First-principles data

At the HSE06 level, BaPtCd (F-43m, No. 216) shows a calculated electronic band gap of 0.00 eV.
At the HSE06 level, LaAlTcO5 (C2/c, No. 15) shows a calculated electronic band gap of 3.02 eV.
At the HSE06 level, Ca3IrO6 (P21/c) shows a calculated electronic band gap of 1.83 eV.
At the HSE06 with spin-orbit coupling level, Pb2SbBr (R-3m, No. 166) shows a calculated electronic band gap of 0.00 eV.